Computed values

Q: What does DFT-PBEsol give for a Zr atom occupying a Nb lattice site in foordite (Nb2O6Sn) (with 25% zirconium) (remark: doubtful: the moment doesn't fit the electron count, so bands are partly filled on this k-mesh)?
A: The cell spin magnetic moment is 0.875 Bohr magnetons and the maximum local spin moment is 0.125 Bohr magnetons.

Task: estimate the DFT-PBEsol result for a Nb atom occupying a Sn lattice site in Cu2MgSnTe4 (space group #121) (sublattice concentration 1/4) (remark: doubtful: the moment doesn't fit the electron count, so bands are partly filled on this k-mesh).
Answer: cell spin magnetic moment 0.704 Bohr magnetons and maximum local spin moment 0.544 Bohr magnetons

Q: What does r2SCAN+rVV10 give for a Rh atom occupying a Te lattice site in InSiTe3 (space group #162) (sublattice concentration 1/18)?
A: The cell spin magnetic moment is 1 Bohr magnetons and the maximum local spin moment is 0.532 Bohr magnetons.

Q: What does DFT-r2SCAN give for a Nb atom occupying an In lattice site (site 1 of 2) in InO4V-I (with 12.5% niobium)?
A: The cell spin magnetic moment is 2 Bohr magnetons and the maximum local spin moment is 0.633 Bohr magnetons.

Task: estimate the DFT-PBEsol result for a neutral vacancy on the Sb sublattice in B4GaP4Sb (space group #82) (supercell of 40 atoms) (remark: doubtful: the moment doesn't fit the electron count, so bands are partly filled on this k-mesh).
Answer: cell spin magnetic moment 0.547 Bohr magnetons and maximum local spin moment 0.042 Bohr magnetons

Task: estimate the DFT-r2SCAN result for a neutral O vacancy (site 4 of 4) in Sr4RuFe3O12 (space group P4/mmm) (40-atom cell) (remark: doubtful).
Answer: cell spin magnetic moment 30.36 Bohr magnetons

Task: estimate the r2SCAN+D3(BJ) result for a Pb atom occupying a Ga lattice site (site 2 of 2) in GaInSe2 (space group #25) (sublattice concentration 1/8) (remark: doubtful).
Answer: cell spin magnetic moment 0.333 Bohr magnetons and maximum local spin moment 0.058 Bohr magnetons

Q: What does r2SCAN+D3(BJ)-ATM give for a P atom occupying a S lattice site (site 2 of 2) in a sheet of In4SSe3 (sublattice concentration 1/4)?
A: The cell spin magnetic moment is 1 Bohr magnetons and the maximum local spin moment is 0.369 Bohr magnetons.

Task: estimate the DFT-PBEsol result for a Hf atom occupying a Mg lattice site in wurtzite MgSe (sublattice concentration 1/24) (remark: doubtful: the moment doesn't fit the electron count, so bands are partly filled on this k-mesh).
Answer: cell spin magnetic moment 1.75 Bohr magnetons and maximum local spin moment 0.779 Bohr magnetons

Task: estimate the r2SCAN+D3(BJ)-ATM result for a neutral interstitial Li atom in AlB5Ga2N8 (space group #6) (supercell of 32 atoms).
Answer: cell spin magnetic moment 1 Bohr magnetons and maximum local spin moment 0.066 Bohr magnetons

Task: estimate the r2SCAN+rVV10 result for Si substituting for P in chalcopyrite ZnSnP2 (space group I-42d) (1 in 16) (remark: doubtful).
Answer: cell spin magnetic moment 0.186 Bohr magnetons and maximum local spin moment 0.047 Bohr magnetons

Q: What does DFT-r2SCAN give for a S atom occupying a Te lattice site (site 6 of 7) in Mo3SeTe7V (space group #156) (sublattice concentration 1/21)?
A: The cell spin magnetic moment is 3.047 Bohr magnetons and the maximum local spin moment is 1.143 Bohr magnetons.

Task: estimate the DFT-r2SCAN result for a neutral vacancy on the Cr sublattice in a sheet of Cr2PdTe6 (supercell of 36 atoms) (remark: doubtful: the moment doesn't fit the electron count, so bands are partly filled on this k-mesh).
Answer: cell spin magnetic moment 18.44 Bohr magnetons and maximum local spin moment 3.134 Bohr magnetons

Task: estimate the SCAN+rVV10 result for a Ba atom occupying a Sr lattice site in AlO6RuSr2 (space group #225) (sublattice concentration 1/8) (remark: not the ground state).
Answer: cell spin magnetic moment 12 Bohr magnetons and maximum local spin moment 1.915 Bohr magnetons

Q: What does DFT-r2SCAN give for a neutral Se vacancy (4-fold site) in a sheet of YHSe2 (32-atom cell)?
A: The cell spin magnetic moment is 0.000 Bohr magnetons and the maximum local spin moment is 0.091 Bohr magnetons.

Task: estimate the DFT-PBEsol result for a Sn atom occupying a Sb lattice site in BrSbSr2 (space group #166) (sublattice concentration 1/7).
Answer: cell spin magnetic moment 0.999 Bohr magnetons and maximum local spin moment 0.238 Bohr magnetons